Computed values

When a neutral oxygen vacancy defect in Mg1 O3 Ti1 (space group Ibca, no. 73) is calculated with DFT (r2SCAN) (remark: unsure), the net magnetic moment of the vacancy supercell relative to the pristine supercell is 0.00 μ_B.
We ran DFT (r2SCAN) on Al2 Mg12 Zn7 (space group Cmmm, no. 65) and found that its total magnetic moment per atom is 0.00 μB per atom.
When CaZn3As3 (space group P63/mmc) is calculated with DFT (r2SCAN), the crystal density is 5.07 g/cm^3, the ΔE vs. competing phases is 102 meV per atom, the E_coh is 2.70 eV per atom and the Fermi-level density of states is 0.33 per eV per atom.
When Sn4Se9 (space group C2/m) is calculated with r²SCAN+rVV10, the atomic volume is 26.9 Å3/atom.
We ran hybrid DFT (HSE06) on wurtzite AlAs (space group P6₃mc, no. 186) and found that its calculated Eg^dir is 2.55 eV. When AlAs (F-43m) is measured, the smallest direct gap is 3.13 eV (Gamma-Gamma).
We ran DFT-PBEsol on the (110) surface of MgPt2Sn3 (space group I-42d) and found that its surface energy is 0.94 J/m2.
When the (010) surface of β-Li3TaO4 (space group C2/c) is calculated with DFT (r2SCAN), the electron affinity Eea calculated with a semilocal XC functional is 1.37 eV and the VBM depth below vacuum (semi-local functional) is 6.57 eV.
We ran hybrid DFT (HSE06) on Ba1 O4 Sr1 (space group C2/m, no. 12) and found that its calculated band gap is 4.71 eV.
We ran DFT (r2SCAN) on Co1 Pr2 Ru3 Si4 (space group P4̄m2, no. 115) and found that its shear modulus μ is 88 GPa and its Young's modulus (Y) is 218 GPa.
When the (101) surface of V2AsSe (space group P21/m) is calculated with PET-MAD, on structures that it relaxed and DFT didn't (remark: on (101), C next to As and V, O to V), the energy barrier for dissociating gaseous CO on the surface from a machine learning force field (MLFF), with structures optimised by the same model is 0.09 eV, the activation energy for CO* dissociation (ML potential energies and geometries) is 2.15 eV, the CO dissociation TS energy from a machine-learning potential on structures it optimized is 0.09 eV and the MLIP energy of adjacent coadsorbed CO fragments (MLIP-relaxed structures) is -2.74 eV.
When Pb2Sn5O14 (space group P42/mnm) is calculated with DFT (r2SCAN), the calculated band gap is 0.71 eV.
We ran r²SCAN+rVV10 on Bi6 C14 Cs1 Na1 (space group P6, no. 168) and found that its enthalpy of formation is -0.04 eV per atom.
We ran DFT-PBEsol on Ni1 Os2 Rh1 Ta2 (space group Pmma, no. 51) and found that its total magnetic moment per atom is 0.00 μB per atom.
We ran DFT (r2SCAN) on Ge1 Mg1 Sr1 (space group Pnma, no. 62) and found that its atomic volume is 25.8 Å3/atom.
We ran DFT (r2SCAN) on Ga15 N15 O1 Tc1 (space group Cm, no. 8) and found that its total magnetic moment per atom is 0.00 μB per atom.
When Ca24 O32 Sn3 Xe1 (space group P4/mmm, no. 123) is calculated with r²SCANh, the total magnetic moment per atom is 0.00 μB per atom.
When GaGeO2(AsO4) (space group C2) is calculated with DD-r²SCANH with spin-orbit coupling, the Eg^dir − Eg (DD-r2SCANH) is 0.04 eV.
When CsTiO(OH)3 (space group R-3m) is calculated with HSEsol, the enthalpy of formation is -1.95 eV per atom.
We ran the study of doping limits (r²SCAN+rVV10, against HSE06's band edges) on Li2MgSiTe4 (space group I-4) and found that its VBM-referenced Fermi energy at the hole-doping limit is 0.79 eV, its E_CBM − E_pin for n-type doping is 1.04 eV and its doping limit (lesser of n-type and p-type) is 0.79 eV.
We ran DFT (r2SCAN) on interstitial helium in La3 O10 Ti2 Y1 (space group Pm, no. 6) and found that its binding energy of an extra helium atom to the host lattice is -0.48 eV, its relaxation volume of one He interstitial is 3.8 Å^3 and its change in the cell's net magnetic moment due to a single helium interstitial is 0.00 μ_B.
When an Al2 Ir4 Sb3 Ta3(100) slab (space group Fmm2, no. 42) is calculated with r²SCAN+rVV10, the work function Φ is 4.62 eV.
We ran r²SCAN0 on Ca1 Lu5 O18 Sc5 Si1 (space group Pc, no. 7) and found that its crystal density is 6.45 g/cm^3.
We ran DFT (r2SCAN) on C3 Ga1 Ti2 V2 (space group P6₃/mmc, no. 194) and found that its crystal density is 5.72 g/cm^3, its ΔE vs. competing phases is -11 meV per atom, its E_coh is 6.34 eV per atom and its Fermi-level density of states is 0.32 per eV per atom.
We ran DFT (r2SCAN) on Al1 Zn1 (space group P6̄m2, no. 187) and found that its shear modulus μ is 17 GPa and its Young's modulus (Y) is 47 GPa.